Computed values

* CGeSi2 [P-4m2, No. 115]: GFN1-xTB (tight binding) (remark: doubtful: the cell and its end members may not have kept one structure) mixing energy relative to SiC and SiGe in the F-43m structure 196.1 meV per atom